First-principles data

LuPt2B in P6222 (r2SCAN structure) was studied in r²SCAN+SOC, where its a-axis ρ₀λ figure of merit in the constant-mean-free-path approximation equals 84.7 ×10⁻¹⁶ Ω m², its ρ₀λ product along c (constant mean free path approximation) equals 74.7 ×10⁻¹⁶ Ω m² and its resistivity-mean free path product ρλ in the constant-λ approximation (from the orientationally averaged conductivity) equals 81.0 ×10⁻¹⁶ Ω m². D022 Ga3Hf in I4/mmm was studied in r2SCAN (remark: not checked against measurements), where its a-axis ρ₀λ figure of merit in the constant-mean-free-path approximation equals 14.5 ×10⁻¹⁶ Ω m², its ρ₀λ product along c (constant mean free path approximation) equals 16.3 ×10⁻¹⁶ Ω m² and its direction-averaged ρ₀λ product (constant mean free path approximation) equals 15.0 ×10⁻¹⁶ Ω m². AlB2-type Ga2Ca (r2SCAN structure) was studied in r2SCAN (remark: the lattice has imaginary phonons at 295 K in one or more functionals), where its a-axis ρ₀λ figure of merit in the constant-mean-free-path approximation equals 16.5 ×10⁻¹⁶ Ω m², its ρ₀λ product along c (constant mean free path approximation) equals 15.8 ×10⁻¹⁶ Ω m² and its resistivity-mean free path product ρλ in the constant-λ approximation (from the orientationally averaged conductivity) equals 16.3 ×10⁻¹⁶ Ω m². the Y-Au-Al compound YAuAl in Pnma (r2SCAN structure, axes b < a < c) was studied in PBEsol, where its a-axis ρ₀λ figure of merit in the constant-mean-free-path approximation equals 26.1 ×10⁻¹⁶ Ω m², its ρ₀λ product along b (constant mean free path approximation) equals 11.4 ×10⁻¹⁶ Ω m², its ρ₀λ product along c (constant mean free path approximation) equals 25.8 ×10⁻¹⁶ Ω m² and its resistivity-mean free path product ρλ in the constant-λ approximation (from the orientationally averaged conductivity) equals 18.2 ×10⁻¹⁶ Ω m². Within PBEsol, Ti2AlC MAX phase in P63/mmc (remark: not checked against measurements) is found to have an a-axis ρ₀λ figure of merit in the constant-mean-free-path approximation of 12.4 ×10⁻¹⁶ Ω m², a ρ₀λ product along c (constant mean free path approximation) of 54.9 ×10⁻¹⁶ Ω m² and a direction-averaged ρ₀λ product (constant mean free path approximation) of 16.8 ×10⁻¹⁶ Ω m². Within PBEsol, B19 PtMo (remark: not checked against measurements) is found to have an a-axis ρ₀λ figure of merit in the constant-mean-free-path approximation of 7.90 ×10⁻¹⁶ Ω m², a ρ₀λ product along b (constant mean free path approximation) of 7.39 ×10⁻¹⁶ Ω m², a ρ₀λ product along c (constant mean free path approximation) of 15.7 ×10⁻¹⁶ Ω m² and a direction-averaged ρ₀λ product (constant mean free path approximation) of 9.21 ×10⁻¹⁶ Ω m². CsAgCl3 in I4/mmm (r2SCAN structure) was studied in LAK (remark: without dispersion, so weakly bound layers or chains may lie too far apart), where its a-axis ρ₀λ figure of merit in the constant-mean-free-path approximation equals 53.4 ×10⁻¹⁶ Ω m², its ρ₀λ product along c (constant mean free path approximation) equals 137 ×10⁻¹⁶ Ω m² and its resistivity-mean free path product ρλ in the constant-λ approximation (from the orientationally averaged conductivity) equals 67.1 ×10⁻¹⁶ Ω m². the Sr-Pd-In compound SrPdIn2 in Cmcm (r2SCAN structure, axes a < c < b) was studied in PBEsol, where its a-axis ρ₀λ figure of merit in the constant-mean-free-path approximation equals 19.3 ×10⁻¹⁶ Ω m², its ρ₀λ product along b (constant mean free path approximation) equals 19.5 ×10⁻¹⁶ Ω m², its ρ₀λ product along c (constant mean free path approximation) equals 14.5 ×10⁻¹⁶ Ω m² and its resistivity-mean free path product ρλ in the constant-λ approximation (from the orientationally averaged conductivity) equals 17.4 ×10⁻¹⁶ Ω m². Within r²SCAN+SOC, TlSr2CaCu2O7 in P4/mmm (r2SCAN structure) is found to have an a-axis ρ₀λ figure of merit in the constant-mean-free-path approximation of 26.3 ×10⁻¹⁶ Ω m², a ρ₀λ product along c (constant mean free path approximation) of 363 ×10⁻¹⁶ Ω m² and a resistivity-mean free path product ρλ in the constant-λ approximation (from the orientationally averaged conductivity) of 38.0 ×10⁻¹⁶ Ω m². Within LAK, L12 NbZn3 in Pm-3m (r2SCAN structure) is found to have a resistivity–mean free path product, constant-λ approximation of 15.1 ×10⁻¹⁶ Ω m². Within HSE06, palladium silver phosphide (Pd5AgP) in P4/mmm (r2SCAN structure) is found to have an a-axis ρ₀λ figure of merit in the constant-mean-free-path approximation of 14.0 ×10⁻¹⁶ Ω m², a ρ₀λ product along c (constant mean free path approximation) of 12.6 ×10⁻¹⁶ Ω m² and a resistivity-mean free path product ρλ in the constant-λ approximation (from the orientationally averaged conductivity) of 13.5 ×10⁻¹⁶ Ω m². Within HSE06, the Ba-In compound BaIn2 in Imma (r2SCAN structure, axes a < b < c) is found to have an a-axis ρ₀λ figure of merit in the constant-mean-free-path approximation of 47.6 ×10⁻¹⁶ Ω m², a ρ₀λ product along b (constant mean free path approximation) of 90.2 ×10⁻¹⁶ Ω m², a ρ₀λ product along c (constant mean free path approximation) of 76.2 ×10⁻¹⁶ Ω m² and a resistivity-mean free path product ρλ in the constant-λ approximation (from the orientationally averaged conductivity) of 66.3 ×10⁻¹⁶ Ω m². L10 IrNb was studied in PBEsol (remark: not checked against measurements; the lattice has imaginary phonons at 295 K in one or more functionals), where its a-axis ρ₀λ figure of merit in the constant-mean-free-path approximation equals 5.55 ×10⁻¹⁶ Ω m², its ρ₀λ product along c (constant mean free path approximation) equals 6.04 ×10⁻¹⁶ Ω m² and its direction-averaged ρ₀λ product (constant mean free path approximation) equals 5.70 ×10⁻¹⁶ Ω m². the La-Pd compound La3Pd4 in R-3 (r2SCAN structure) was studied in PBEsol, where its a-axis ρ₀λ figure of merit in the constant-mean-free-path approximation equals 34.6 ×10⁻¹⁶ Ω m², its ρ₀λ product along c (constant mean free path approximation) equals 16.6 ×10⁻¹⁶ Ω m² and its resistivity-mean free path product ρλ in the constant-λ approximation (from the orientationally averaged conductivity) equals 25.4 ×10⁻¹⁶ Ω m². Within HSE06, TlMo3Te3 in P63/m (r2SCAN structure) (remark: without dispersion, so weakly bound layers or chains may lie too far apart; its Fermi surface is small, so slight doping could change this greatly; this method found a gap on its coarse mesh, which may be false) is found to have an a-axis ρ₀λ figure of merit in the constant-mean-free-path approximation of 11000 ×10⁻¹⁶ Ω m², a ρ₀λ product along c (constant mean free path approximation) of 52.9 ×10⁻¹⁶ Ω m² and a resistivity-mean free path product ρλ in the constant-λ approximation (from the orientationally averaged conductivity) of 157 ×10⁻¹⁶ Ω m². the Lu-Pd-Ga compound LuPdGa in Pnma (r2SCAN structure, axes b < a < c) was studied in LAK, where its a-axis ρ₀λ figure of merit in the constant-mean-free-path approximation equals 11.1 ×10⁻¹⁶ Ω m², its ρ₀λ product along b (constant mean free path approximation) equals 12.3 ×10⁻¹⁶ Ω m², its ρ₀λ product along c (constant mean free path approximation) equals 22.7 ×10⁻¹⁶ Ω m² and its resistivity-mean free path product ρλ in the constant-λ approximation (from the orientationally averaged conductivity) equals 13.9 ×10⁻¹⁶ Ω m². YMo6Se8 in R-3 (r2SCAN structure) was studied in r²SCAN+SOC, where its a-axis ρ₀λ figure of merit in the constant-mean-free-path approximation equals 121 ×10⁻¹⁶ Ω m², its ρ₀λ product along c (constant mean free path approximation) equals 25.4 ×10⁻¹⁶ Ω m² and its resistivity-mean free path product ρλ in the constant-λ approximation (from the orientationally averaged conductivity) equals 53.6 ×10⁻¹⁶ Ω m². Within r2SCAN, Cu3Au-type Au3Li (r2SCAN structure) is found to have a resistivity–mean free path product, constant-λ approximation of 12.0 ×10⁻¹⁶ Ω m². Within r2SCAN, Hf5Pd9P7 in Amm2 (r2SCAN structure, axes a < c < b) is found to have an a-axis ρ₀λ figure of merit in the constant-mean-free-path approximation of 44.5 ×10⁻¹⁶ Ω m², a ρ₀λ product along b (constant mean free path approximation) of 98.9 ×10⁻¹⁶ Ω m², a ρ₀λ product along c (constant mean free path approximation) of 44.3 ×10⁻¹⁶ Ω m² and a resistivity-mean free path product ρλ in the constant-λ approximation (from the orientationally averaged conductivity) of 54.4 ×10⁻¹⁶ Ω m². Within r²SCAN+SOC, calcium palladium germanide (CaPd2Ge2) in I4/mmm (r2SCAN structure) is found to have an a-axis ρ₀λ figure of merit in the constant-mean-free-path approximation of 11.0 ×10⁻¹⁶ Ω m², a ρ₀λ product along c (constant mean free path approximation) of 11.8 ×10⁻¹⁶ Ω m² and a resistivity-mean free path product ρλ in the constant-λ approximation (from the orientationally averaged conductivity) of 11.2 ×10⁻¹⁶ Ω m². hafnium nickel antimonide (Hf6NiSb2) in P-62m (r2SCAN structure) was studied in LAK, where its a-axis ρ₀λ figure of merit in the constant-mean-free-path approximation equals 119 ×10⁻¹⁶ Ω m², its ρ₀λ product along c (constant mean free path approximation) equals 6.90 ×10⁻¹⁶ Ω m² and its resistivity-mean free path product ρλ in the constant-λ approximation (from the orientationally averaged conductivity) equals 18.5 ×10⁻¹⁶ Ω m². Within PBEsol, BaPt in P63/mmc (r2SCAN structure) is found to have an a-axis ρ₀λ figure of merit in the constant-mean-free-path approximation of 53.8 ×10⁻¹⁶ Ω m², a ρ₀λ product along c (constant mean free path approximation) of 55.7 ×10⁻¹⁶ Ω m² and a resistivity-mean free path product ρλ in the constant-λ approximation (from the orientationally averaged conductivity) of 54.4 ×10⁻¹⁶ Ω m². Within r2SCAN, the La-Mg compound LaMg3 in Fm-3m (r2SCAN structure) is found to have a resistivity–mean free path product, constant-λ approximation of 17.4 ×10⁻¹⁶ Ω m². Within TASK, theta-CuAl2 in I4/mcm (remark: not checked against measurements) is found to have an a-axis ρ₀λ figure of merit in the constant-mean-free-path approximation of 9.04 ×10⁻¹⁶ Ω m², a ρ₀λ product along c (constant mean free path approximation) of 7.36 ×10⁻¹⁶ Ω m² and a direction-averaged ρ₀λ product (constant mean free path approximation) of 8.40 ×10⁻¹⁶ Ω m².